Computed values

With MACE-MPA-0 (machine-learned potential), we obtain for the V5Cr4 (110) surface in I4/mmm, No. 139 (t_film = 12.3 Å) an E_surf of 2.58 J m⁻². Calculations on Hf3Zr6Ti3Fe2Se4 in P31m, No. 157 with AM05 (remark: doubtful: it includes the strain energy of another functional's geometry) yield a formation enthalpy of -0.66 eV/atom. With r2SCAN meta-GGA, we obtain for a (100) thin film of Mn2Hg5 (around 10 angstroms thick, outermost mercury swapped out for silver) a magnetic moment per atom of 1.16 μB per atom. Calculations on the (001) surface of CdAs2 (cadmium diarsenide) in P21/c, No. 14 (t_film = 12.3 Å) with r2SCAN meta-GGA yield an EA of 4.79 eV. Calculations on the point defect Ni_Cd in cubic cadmium sulphide in F-43m, No. 216 (on 1 of 16 sublattice sites) with optB86b-vdW (remark: doubtful: it includes the strain energy of another functional's geometry) yield a substitutional energy of 1.63 eV. With HSE06 hybrid DFT, we obtain for the TiBi2 (101) surface in I4/mcm, No. 140 (t_film = 4.5 Å) an E_vac − E_F of 4.18 eV. Calculations on the neutral point defect In_i in ZnIn2SnO6 in R3, No. 146 (40 atoms/cell) with HSE06 hybrid DFT yield a calculated largest energy gap near the Fermi level of 1.508 eV and a calculated highest occupied to lowest unoccupied eigenvalue gap of 0.000 eV. With PBEsol+DMFT, we obtain for the point defect Y_La in SrLaNiO4 in Cmcm, No. 63 (on 1 of 4 sublattice sites) a largest screened d-shell local moment in the paramagnetic phase of 1.274 Bohr magnetons and a largest instantaneous d-shell moment m_inst of 1.580 Bohr magnetons. With r2SCAN meta-GGA, we obtain for the (100) surface of Ni3Si (trinickel silicide) in I4/mmm, No. 139 (t_film = 3.5 Å) an average nearest-neighbor distance of 2.308 Å, a height difference between the highest and lowest nuclei in the film of 2.430 Å and a minimum atomic pair distance r_min of 2.273 Å. With r2SCAN meta-GGA, we obtain for the neutral point defect V_P in Al5NP4 in I-4, No. 82 (30-atom supercell, referenced to the pure elements) a formation energy of 4.14 eV. Calculations on Pb substituting for Ge (6-fold site) in Al6Ge5 in R-3c (1 in 20) with r2SCAN meta-GGA yield a substitutional energy of 0.94 eV. With HISS, we obtain for the (010) surface of MgSiPAs in Cc (8.3 Å film) (remark: doubtful: it includes the strain energy of another functional's geometry) an E_surf of 0.87 J m⁻².